Simulation summary

When ⅓ CN + ⅓ F + ⅓ P on the C face of 3C-SiC(111) at +1% strain is calculated with DFT (PBEsol), the surface grafting energy is 0.505 eV per site.
When diamond C(111) (θ_F = ⅔ ML, θ_H = ⅓ ML) under an applied strain of +1% is calculated with DFT (PBEsol), the surface grafting energy is 0.687 eV per site.
When strained Si(111) (+0.7%) functionalized with ⅔ monolayer of As and ⅓ monolayer of H is calculated with LDA, the surface grafting energy is -0.231 eV per site, the depth of the valence band maximum below the vacuum level is 5.12 eV and the E_ea is 4.70 eV.
We ran DFT (PBEsol) on C-face 3C-SiC(111) terminated with 2/3 ML CN and 1/3 ML P under −2.3% strain and found that its surface grafting energy is 0.382 eV per site.
We ran DFT (PBEsol) on +2.5% strained Si(111) with a mixed 2:1 CH3/H termination and found that its surface grafting energy is 0.230 eV per site.